DFT results

formula  space group  case  theory  atomic volume [Å³ per atom]
WMoS3Se  P3m1  +0.8% biaxial strain in the (0001) plane  PBE+D3(BJ)  18.2